When CrPtYO₆ (P3̄1c, trigonal) is calculated with DFT-r2SCAN, the field gradient Vzz (O) is 9.09 ×10²¹ V/m², the field gradient's asymmetry (O) is 0.74, the quadrupole coupling size (O) is 5.63 MHz and the highest NQR line (O) is 1.56 MHz. We ran DFT-r2SCAN on FeNiRh4Ga2 (P4/mmm) and found that its field gradient Vzz (Rh) is -1.34 ×10²¹ V/m² and its field gradient's asymmetry (Rh) is 0.21.